DFT results

At the rev-vdW-DF2//r²SCAN+rVV10 level, the reaction O-SiH(NMe2)2* + H → O-SiH(NMe2)* + HNMe2 (ligand's removal by a hydrogen atom; following O-H* + SiH(NMe2)3 → O-SiH(NMe2)2* + HNMe2; the grafted Si is bonded to one O of the surface) on α-cristobalite SiO2(101) with 4.9 single silanols per nm² (1.63 nm² cell) (remark: not checked against measurements; the saddle covers only part of the step) shows an activation energy from the adsorbed state of 0.29 eV, an E_TS relative to separated reactants of 0.16 eV, a reverse barrier height with respect to the products in their adsorbed state of 0.08 eV and an overall activation energy, largest rise from any state to a later one, with desorption included of 0.29 eV.
At the HSE06-D3(BJ)//r²SCAN+rVV10 level, the reaction Si-H* + Ti(OiPr)4 → Si-Ti(OiPr)3* + iPrOH (ligand exchange on a hydrogen-ended surface) on H-terminated Si₀.₅Ge₀.₅(100)-(2×1) with one H per dimer atom (periodic surface cell, 1.22 nm²) (remark: not checked against measurements; crowded by its periodic images; one random arrangement of the alloy) shows an activation energy from the adsorbed state of 1.12 eV, an E_TS relative to separated reactants of 0.12 eV and a reverse barrier height with respect to the products in their adsorbed state of 0.43 eV.
According to r²SCAN+rVV10, the reaction [C2H3O2]* + Hf(OiPr)4 → OiPr* + [C2H3O2]Hf(OiPr)3 (Hf(OiPr)4 = tetraisopropoxohafnium) at a full inhibitor layer of acetic acid (bound by AcOH + NH2* → C2H3O2* + NH3; 4.3 per nm²) on amorphous Si3N4 with 4.3 NH2 and 4.3 NH per nm² (1.16 nm² cell) (remark: not checked against measurements; crowded by its periodic images; its edge-sharing tetrahedra may be unusually reactive; one patch of a glass that a learned potential made; the slab has a lower form) has an activation barrier from the adsorbed state of 2.42 eV.
According to rev-vdW-DF2//r²SCAN+rVV10, the etch step (*Si)3SiBr + HBr(g) → (*Si)2SiBr2 + *SiH (HBr breaking the Si-Si back bond) on Si(111), with one Br on each top Si atom (1.15 nm² cell) (remark: r2SCAN+rVV10 missed its lab check on barriers; a lower path may exist) has an activation energy from the adsorbed state of 3.80 eV, a transition state energy with respect to the separated reactants of 3.62 eV, an energy barrier for the back reaction of 1.29 eV and an E_a,overall (largest rise from any state to a later one) of 3.80 eV.
At the r²SCAN+rVV10 level, the reaction In(CH3)3(g) + H* → In(CH3)2* + CH4(g) (exchange with a surface group; the molecule's C atom bonds to the surface group's H atom, and the rest of the molecule stays on the surface) at a surface N adatom on H-covered InN(0001)-2×2 with N adatoms (1.30 nm² cell) (remark: not checked against measurements) shows an activation energy from the adsorbed state of 1.18 eV, an E_TS relative to separated reactants of 0.36 eV, a reverse barrier height with respect to the products in their adsorbed state of 1.46 eV and an overall activation energy, largest rise from any state to a later one, with desorption included of 1.18 eV.
At the HSE06-D3(BJ)//r²SCAN+rVV10 level, the reaction SiHCl3(g) → SiHCl2* + Cl* (dissociative adsorption) at the two atoms of one dimer (bare Si and bare Si) on H-precovered Si(001)-(2×1), reaction site excepted, with one Sb atom in the subsurface directly under the site (periodic surface cell, 2.36 nm²) (remark: r2SCAN+rVV10 missed its lab check on barriers; a lower path may exist) shows an activation energy from the adsorbed state of 0.29 eV, an E_TS relative to separated reactants of -0.28 eV, an activation energy for the back reaction of 1.34 eV and an E_a,overall (largest energy increase from any state to a later one) of 0.29 eV.
According to r²SCAN+rVV10, the reaction O-SiMe3* + AlMe3 → O-AlMe2* + SiMe4 (inhibitor's displacement; following O-H* + SiMe3(NMe2) → O-SiMe3* + HNMe2; the grafted Si is bonded to one O of the surface) on hydroxylated α-Al2O3(0001), with 15.3 bridging OH per nm² (1.37 nm² cell) (remark: not checked against measurements; a higher saddle may lie on the way; other bonds change too) has an activation energy from the adsorbed state of 2.18 eV, an E_TS relative to separated reactants of 1.51 eV, a reverse barrier height with respect to the products in their adsorbed state of 3.08 eV and an overall activation energy, largest rise from any state to a later one, with desorption included of 2.18 eV.
At the rev-vdW-DF2//r²SCAN+rVV10 level, the reaction SiH2Cl2(g) → SiHCl2* + H* (dissociative adsorption) at two neighbouring top atoms (bare C and bare C) on 4H-SiC(000-1) with all other sites capped by H (periodic surface cell, 0.98 nm²) (remark: r2SCAN+rVV10 missed its lab check on barriers; a spin crossing wasn't calculated; its electronic state is in doubt) shows an activation energy from the adsorbed state of 0.08 eV, an E_TS relative to separated reactants of -0.31 eV, an activation energy for the back reaction of 4.21 eV and an E_a,overall (largest energy increase from any state to a later one) of 0.08 eV.